[r2SCAN+U] CaFeV(P₂O₇)₂ (space group #1): effective hole mass along a direction 3° from the a axis = 6.3 m0, hole eff. mass (13° from [1−1−1]) = 32 m0
[r²SCAN] KBiTeO6 (space group P312): distance to the convex hull = 40 meV atom⁻¹, crystal binding energy relative to isolated atoms = 3.71 eV/atom, crystal density = 5.20 g/cc, formation energy per atom including spin-orbit coupling = -1.153 eV/atom
[r²SCAN] La2Au4GaSi3 (space group P-4m2): closest Au–Si contact distance = 2.47 Å, closest Au–Ga contact distance = 2.58 Å, closest La–Si contact distance = 3.32 Å
[r²SCAN] YZrGe4 (space group Amm2): mean imaginary part of the interband dielectric function from 800 to 2500 nm = 37
[r²SCAN] Mg₃Au₂Bi (space group #123): Re(ε) at 633 nm = -23, imaginary part of the relative permittivity at 633 nm = 14
[r²SCAN] Sr₃LaIn₄ (space group #123): single-crystal elastic constant C11 = 47.9 GPa, single-crystal elastic constant C12 = 26.2 GPa, single-crystal elastic constant C13 = 29.6 GPa, single-crystal elastic constant C33 = 44.9 GPa, single-crystal elastic constant C44 = 32.6 GPa, single-crystal elastic constant C66 = 34.5 GPa
[r²SCAN] BaCa₃Ni (space group #221): closest Ca–Ni contact distance = 2.86 Å, closest Ba–Ca contact distance = 4.04 Å
[r²SCAN] Ag15In4Sb (space group P4/mmm): reflectance at a wavelength of 450 nm = 66 %, reflectance at a wavelength of 550 nm = 77 %, reflectance at a wavelength of 633 nm = 83 %, reflectance at a wavelength of 650 nm = 84 %
[r²SCAN] SrCa₂Pt₂ (space group #36): Im ε_inter at ħω = 3 eV = 7.0, Im ε_inter at ħω = 5 eV = 4.5
[r²SCAN] SrCa₈Pd₆ (space group #148): density of electronic states at εF = 0.41 per eV per atom
[r²SCAN] Ba₂TaNb₄O₉ (space group #123): ρλ product along the least favorable axis = 326 ×10⁻¹⁶ Ω m²
[r²SCAN] Sr2Pd4PtSn3 (space group P-4m2): density of electronic states at εF = 0.52 per eV per atom
[r²SCAN] Nb₃AuN (space group #63): heat of formation = -0.6 eV/atom
[r²SCAN] Sc₈Ru₂In (space group #44): mean Bader effective charge QB of Sc = 1.27 e, mean Bader effective charge QB of Ru = -3.75 e, mean Bader effective charge QB of In = -2.66 e
[r²SCAN] ScCu₅Ga₇ (space group #44): n(Ga 4p) per atom summed over filled states = 2.4, band center ε_4p − EF of occupied Ga states = -4.31 eV
[HSE06] AuTeO₄ (space group #14): calculated energy gap = 0.6 eV